With r2SCAN, we obtain for Ge:ZrO2 (monoclinic P21/c, 12.5% cation substitution, dopants clustered on adjacent sites) (stress-free, Zr28Ge4O64 cell) (remark: not checked against measurements; the monoclinic phase is strongly distorted) a mean high-frequency relative permittivity of 4.80.

With r2SCAN, we obtain for tetragonal YZnSn2 (P4/nmm) (r2SCAN structure) an areal ballistic conductance for transport normal to the (001) plane of 0.361 ×10¹⁵ S/m², an areal ballistic conductance for transport normal to the (100) plane of 0.565 ×10¹⁵ S/m², an areal ballistic conductance for transport normal to the (110) plane of 0.516 ×10¹⁵ S/m², an areal ballistic conductance for transport normal to the (101) plane of 0.541 ×10¹⁵ S/m² and an areal ballistic conductance for transport normal to the (111) plane of 0.507 ×10¹⁵ S/m².

With r2SCAN, we obtain for an In atom (bonded to 5 O and 1 H; to 6 O without the defect; 2.24 Å from the defect) at an O vacancy holding two H (charge +2; as one H on metal and a hydroxyl; the missing O was bonded to 3 In and 1 Ga; nearest metals Ga at 1.8 Å, In at 2.3 Å, In at 2.3 Å, In at 2.3 Å and In at 3.5 Å) in amorphous oxide with a metal composition of In:Ga:Zn = 5:1:3 (remark: not checked against measurements; a learned potential made the glass; without the cell's charged background, about 0.2 eV higher per unit of positive charge; with the core hole its sign may differ) an initial-state indium 1s core-electron binding energy minus its mean value in the film without defects of 0.54 eV and an initial-state chemical shift of the In 1s XPS binding energy from the same atom's defect-free value of 0.60 eV.

With r2SCAN+rVV10//rev-vdW-DF2, we obtain for the reaction H2* + I* → HI* + H* on Al-terminated γ-TiAl(110) (remark: the same calculation in rev-vdW-DF2 missed its lab check; probably too high; only an estimate, as no saddle converged; the slab's lower magnetic state isn't used) an activation barrier with respect to the separately adsorbed reactants of 1.63 eV.

Calculations on the gas-phase reaction Ti(OiPr)4 → Ti(OH)(OiPr)3 + propene with ωB97M(2)//PBE0-D3(BJ) (remark: not checked against measurements) yield a molar enthalpy of reaction, Δ_rH_m, at 298 K of 76.2 kJ/mol.

With ωB97M-V//ωB97X-D3(BJ), we obtain for the gas-phase dissociative ionization e⁻ + NiF(dmamp) → NiF⁺ + dmamp + 2 e⁻ (dmamp: 1-dimethylamino-2-methyl-2-propoxo) (remark: not checked against measurements) a minimum energy thermochemically required for the reaction at 0 K of 13.77 eV.

Calculations on the reaction Ru(tmm)(CO)3 → Ru(tmm)(CO)2* + CO* (Ru(tmm)(CO)3 = tricarbonyl(trimethylenemethane)ruthenium) at a full inhibitor layer of 1-hexyne (bound by BuCCH → C6H9* + ½ H2; 5.6 per nm²) on bare (100) face of TiN (1.78 nm² cell, gas at 10 Pa) with transition-state theory on r2SCAN+rVV10 (remark: not checked against measurements; a higher saddle may lie on the way; a spectator ligand has slipped on or left its metal; an unconfirmed saddle; its electronic state is in doubt; the inhibitors move aside, over an unknown barrier; with estimated vibrations) yield an Arrhenius activation energy at 250 °C, relative to the adsorbed state of 2.47 eV, a base-10 logarithm of the Arrhenius A factor for reaction from the adsorbed precursor state in s⁻¹ at 250 °C of 11.3, a log10 of the rate constant from the adsorbed state in s⁻¹ at 250 °C of -12.5 and a log10 of the forward rate per site in s⁻¹ at 250 °C, ignoring the reverse reaction of -23.2.

Calculations on an O atom (bonded to 2 In, 1 Ga and 1 Zn at 1.93 to 2.25 Å) in InGaZnO4 in the amorphous phase (defect-free, quenched sample 4) with r2SCAN (remark: such values missed their lab check; a learned potential made the glass) yield a ¹⁷O NMR quadrupolar coupling parameter C_Q of 2.30 MHz and an EFG asymmetry parameter η of 0.42.